Q: What does PBE give for Ge3C [P-4m2]?
A: The lowest optical phonon frequency at Γ (imaginary shown as negative) is 95.50 cm^-1.

Task: estimate the PBE result for VMn3O8 [Pmmm] (biaxial ε∥ = +0.5%, (010) plane).
Answer: unit-cell edge length a 2.876 Å, b-axis lattice constant 6.302 Å, lattice parameter c 6.385 Å, mass density 4.933 g/cm3, average distance from each atom to its closest neighbor 1.902 Å and smallest first-neighbour distance of oxygen 1.894 Å

Q: What does PBEsol give for a 2D sheet of ordered W0.5Mo0.5S1.5Se0.5?
A: The unit-cell edge length a is 3.177 Å, the b-axis lattice constant is 5.494 Å, the average distance from each atom to its closest neighbor is 2.412 Å and the thickness d from the bottommost to the topmost atom is 3.279 Å.

Q: What does PBEsol give for FeB-type TiSi [Pnma] (+0.5% uniaxial strain along [010])?
A: The distance from Si to its farthest first-shell neighbor is 2.736 Å and the average transverse strain is -0.145 %.

Q: What does PBEsol give for BaMgOS [Cmcm]?
A: The static dielectric constant κ is 20.3.

Q: What does PBEsol give for LiLaHfTiO6 [F-43m] (2.5 GPa)?
A: The conduction-band effective mass is 0.59 m₀.

Q: What does r²SCAN+rVV10 give for NiFe2 [Fm-3m]?
A: The net spin moment is 2.27 μB/atom.

Task: estimate the PET-OMat-S (machine-learned potential) result for HfNb2N3 [P2/m].
Answer: formation energy -1.23 eV per atom

Task: estimate the LDA result for Ti2NbTa2C5 [R3m] (biaxial ε∥ = -1.5%, (0001) plane).
Answer: computed band gap 0.00 eV

Q: What does PBE+U give for Sr2CoFeF9 [P21]?
A: The highest spin magnetic moment among all atomic sites is 4.410 μB.

Task: estimate the PBE+D3(BJ) result for Mo3VS8 [Pmm2] (-0.5% biaxial strain in the (010) plane).
Answer: cell volume per atom 16.8 Å³ per atom

Q: What does r2SCAN give for ordered Hg0.5Zn0.5S [P3m1]?
A: The cell volume per atom is 22.7 Å³ per atom.

Task: estimate the LDA result for CuBi [P63/mmc].
Answer: density of electronic states g(E) within roughly 0.2 eV on either side of the Fermi level 0.389 states/eV per atom and mean Fermi velocity ⟨vF⟩ 9.065 10⁵ m/s

Q: What does PBE give for Ti3GeO8 [Cmmm] ((010)-plane biaxial strain: +2.4%, cell clamped out of plane)?
A: The computed min. direct gap is 1.365 eV.

Q: What does PET-MAD-S 1.6 (machine-learned potential) give for ordered Mg0.625Zn0.375S0.5Se0.5 [Cm] (remark: without LO-TO splitting)?
A: The highest Γ-point phonon frequency is 383 cm^-1.

Q: What does LDA give for SrTaNb2O6 [Amm2]?
A: The unit-cell edge length a is 2.891 Å, the b-axis lattice constant is 11.62 Å, the lattice parameter c is 7.289 Å, the mass density is 7.467 g/cm3, the average distance from each atom to its closest neighbor is 2.026 Å and the smallest first-neighbour distance of oxygen is 1.917 Å.

Task: estimate the PBE result for Ni4Co4CN [P4/mmm] (remark: doubtful: it includes the strain energy of another functional's geometry).
Answer: formation energy 0.20 eV per atom

Task: estimate the r2SCAN result for HfTi2VSi4 [Pmm2].
Answer: cell volume per atom 15.2 Å³ per atom

Q: What does EAM (force field) give for CoNi2Cu2 [R3m] (-1.5% biaxial strain in the (0001) plane)?
A: The cell volume per atom is 11.0 Å³ per atom.

Task: estimate the PBEsol result for InGa2P3 [Imm2] (2 GPa).
Answer: static dielectric constant κ 13.0

Q: What does PBE give for SiGe [Pmma]?
A: The lowest optical phonon frequency at Γ (imaginary shown as negative) is 98.80 cm^-1.

Task: estimate the PBE+rVV10L result for L12 NiPt3 [Pm-3m] (-2.4% biaxial strain in the (110) plane).
Answer: net spin moment 0.00 μB/atom

Task: estimate the LDA result for ordered Ge0.5Si2.5N4 [I-4].
Answer: computed band gap 3.63 eV

Q: What does SevenNet-0 (machine-learned potential) give for Ir3Al [P-3m1]?
A: The cell volume per atom is 14.4 Å³ per atom.

Q: What does PBE give for Au2O2Se [I4/mmm] (on the lattice of Bi2O2Se)?
A: The computed band gap is 0.00 eV.

Task: estimate the PBEsol result for klockmannite copper(II) selenide (biaxial ε∥ = +0.75%, (0001) plane).
Answer: computed band gap 0.00 eV

Task: estimate the PBE+SOC result for tantalum disilicide [I4/mmm].
Answer: lowest optical phonon frequency at Γ (imaginary shown as negative) 260.6 cm^-1

Q: What does PBE give for InScN2 [I-42d]?
A: The hole effective mass (harmonic mean over directions) is 1.657 m₀.

Task: estimate the r2SCAN result for Li2Mn9O19 [C2/m].
Answer: net spin moment 0.90 μB/atom

Task: estimate the PBEsol result for ordered Ga0.8Al0.2P0.2As0.8 [Cm].
Answer: formation energy -0.35 eV per atom

Task: estimate the PBEsol result for FeCoB2 [I-4m2] (-0.5% [100] uniaxial strain).
Answer: density of electronic states g(E) within roughly 0.2 eV on either side of the Fermi level 0.564 states/eV per atom, electron spin polarization in an energy window around EF -42.88 %, highest spin magnetic moment among all atomic sites 1.469 μB, strain energy per atom 0.180 meV per atom and uniaxial stress (tension positive) -1.567 GPa

Task: estimate the r2SCAN result for CaAl2ZrO6 [R32].
Answer: computed min. direct gap 4.232 eV